DFT results

r2SCAN meta-GGA gives amorphous 57Al2O3·33Y2O3·10Ta2O5 (remark: a learned potential made the glass) a zero-frequency dielectric constant of 12.8. r2SCAN with HSE06's shift predicts that amorphous 69.5Ta2O5·30.5TiO2 (remark: a learned potential made the glass) has a computed band gap energy by the Tauc method of 4.41 eV and a n (λ = 633 nm) of 2.144. r2SCAN meta-GGA predicts that Fe74Co16P10 metallic glass (remark: a learned potential made the glass) has a density of 7.543 g/cm³, an average coordination number of 12.5, a bond length averaged over all bonds of 2.570 angstrom and an E_form of -0.0112 eV per atom. r2SCAN with HSE06's shift gives a-As18Sb31Te10S41 (remark: a learned potential made the glass; this method failed a lab check: Tauc gap, between like materials) a computed band gap energy by the Tauc method of 1.20 eV. r2SCAN+rVV10 predicts that a-Sn6As30Te16Se48 (remark: a learned potential made the glass) has a density of 4.799 g/cm³, an elastic modulus of 16.0 GPa, an average coordination number of 2.46, a bond length averaged over all bonds of 2.529 angstrom and an E_form of -0.0404 eV per atom. r2SCAN with HSE06's shift predicts that amorphous Al65Hf35 oxide (remark: a learned potential made the glass) has a computed band gap energy by the Tauc method of 5.79 eV and a n (λ = 633 nm) of 1.850. r2SCAN meta-GGA gives amorphous 56.5MgO·38.7SiO2·4.7Ta2O5 (remark: a learned potential made the glass) a computed band gap including tail states of 4.32 eV. r2SCAN meta-GGA gives a-Ge28Te45Se10S17 (remark: a learned potential made the glass) a zero-frequency dielectric constant of 15.4.